Computed values

crystal  method  nuclear spin memories per defect
ClV (q = +1) in zinc-blende SiC with isotope fractions of 0.5% ²⁹Si and 6.48% ¹³C under applied strain components of 0%, 0% and +1%  r²SCAN hyperfine tensors  0.906